crystal, space group, system, theory, remark, result
ordered TaW0.5Mo0.5P2, "Pmm2, no. 25", +1% uniaxial strain along [100], PET-OMAD-S (machine-learned potential), -, mean atomic volume 15 Å^3/atom
RuWO5, "I4mm, no. 107", on the lattice of SnWO5, DFT (PBEsol), doubtful, maximum atom-resolved spin moment 1.520 μ_B
TaNbTiN3, P-62c, -, DFT (PBEsol), -, mean atomic volume 11 Å^3/atom
WNbAl10, "P312, no. 149", "-3% uniaxial strain along [0001], other dimensions held", DFT (PBEsol), -, calculated bandgap energy 0.0 eV
HfTa2C3, "Immm, no. 71", +0.75% biaxial strain in the (001) plane, SevenNet-l3i5 (machine-learned potential), -, energy difference ΔE with respect to the unstrained lattice 2.199 meV/atom; mean in-plane stress σ∥ (positive = tensile) 3.996 GPa
rock-salt KF, -, at 7.5 GPa, DFT (PBE), -, me* 0.53 mₑ
ordered Cd0.6Hg0.4Te, "R3m, no. 160", -, Stillinger-Weber (force field), -, mean atomic volume 34 Å^3/atom
FeYAsS, "P4/nmm, no. 129", spins ferromagnetic, SCAN, -, average DOS within approximately ±0.4 eV of the Fermi level 0.327 states/eV per atom; spin polarization P close to the Fermi level -13.18 %; maximum atom-resolved spin moment 2.371 μ_B